Computed values

- GaMgCa2N [No. 123]: DFT (r2SCAN) number of electrons in occupied 4s states per Ga atom 1.7, centre of gravity of the occupied Ga 4s states with respect to the Fermi energy -5.79 eV, number of electrons in occupied 4p states per Ga atom 3.1, centre of gravity of the occupied Ga 4p states with respect to the Fermi energy -1.02 eV, number of electrons in occupied 2p states per N atom 4.9, centre of gravity of the occupied N 2p states with respect to the Fermi energy -2.36 eV
- La3TiO6 [Cmc21]: r²SCAN+U shifted to the HSE06 gap index of refraction along a at a wavelength of 589 nm 2.10, refractive index along the b axis at 589 nm 2.15, index of refraction for c-polarized light (589 nm) 2.03
- AuCuLa6 [No. 139]: DFT (r2SCAN) number of electrons in occupied 5d states per La atom 2.3, centre of gravity of the occupied La 5d states with respect to the Fermi energy -1.12 eV, number of electrons in occupied 4f states per La atom 0.1, centre of gravity of the occupied La 4f states with respect to the Fermi energy -0.87 eV, number of electrons in occupied 3d states per Cu atom 9.7, centre of gravity of the occupied Cu 3d states with respect to the Fermi energy -2.87 eV
- YSc2MgRh4 [R-3m]: DFT (r2SCAN) mean Bader charge on yttrium atoms 1.58 e, mean Bader charge on scandium atoms 1.57 e, mean Bader charge on magnesium atoms 1.57 e, mean Bader charge on rhodium atoms -1.57 e
- ZnV8 [No. 139]: DFT (r2SCAN) volume 13.5 Å^3/atom
- PtRhNi4 [No. 123]: DFT (r2SCAN) rigidity modulus 102 GPa, Young's modulus of elasticity 265 GPa, Poisson's ratio σ 0.30, volumetric mass density 12.2 g/cm3, B 226 GPa, universal anisotropy factor A_U 0.65
- AgLiS [No. 67]: r²SCAN shifted to the HSE06 gap static index of refraction (electronic only) 2.29, ε_∞ 5.26, n(589 nm) 2.42, zero-frequency electronic birefringence Δn(0) 0.119, refractive-index anisotropy at 589 nm 0.134, Abbe coefficient 13
- Fe6TiGe [No. 123]: DFT (r2SCAN) interband ε_2 at 3 eV 19, interband ε_2 at 5 eV 8.1
- Pd2MnNa2O6 [No. 12]: r²SCAN+U shifted to the HSE06 gap computed E_onset − E_g 0.07 eV, photon energy at which the direct absorption coefficient reaches 10 μm⁻¹ 1.19 eV, direct absorption coefficient at 589 nm 17 per μm, theoretical maximum power conversion efficiency of a 0.5 μm thick solar cell from direct absorption 30.4 %
- YCo3Zn2 [P6/mmm]: DFT (r2SCAN) rigidity modulus 57.7 GPa, Young's modulus of elasticity 150 GPa, Poisson's ratio σ 0.30, volumetric mass density 7.46 g/cm3, B 127 GPa, universal anisotropy factor A_U 0.24
- TiCoNiRh [Pmmm]: DFT (r2SCAN) number of electrons in occupied 4d states per Rh atom 8.4, centre of gravity of the occupied Rh 4d states with respect to the Fermi energy -3.13 eV
- W2NbSi6 [No. 21]: DFT (r2SCAN) unscreened Drude ħω_p 2.96 eV, minimum Drude plasma frequency over polarization directions 2.24 eV, solar absorptance at zero transmittance 51 %, visible transmittance T_vis at a film thickness of 10 nm 16 %, width of the energy range where the principal components of Re ε differ in sign 0.22 eV, mean interband ε″ (800–2500 nm) 11
- dravite tourmaline NaMg3Al6Si6O31B3H4: hybrid DFT (HSE06) computed smallest direct band-gap energy E_g,dir 7.01 eV, computed band gap including spin-orbit coupling 6.80 eV
- Pd2Ni2TiHf2As4 [No. 6]: DFT (r2SCAN) density of states at the Fermi level 0.092 per eV per atom
- Cs2MgMnF6 [R3m]: r²SCAN+U magnetic moment per atom 0.00 μB/atom
- PdCs2SeS [No. 44]: r²SCAN+rVV10 density of states effective mass for electrons 4.7 m₀, conduction band effective density of states N_c at 300 K 2.6e+20 cm⁻³, energy separation to the next conduction band 1.84 eV, effective hole mass 1.2 m₀, m_h* (DOS) 1.3 m₀, valence band effective density of states N_v at 300 K 3.5e+19 cm⁻³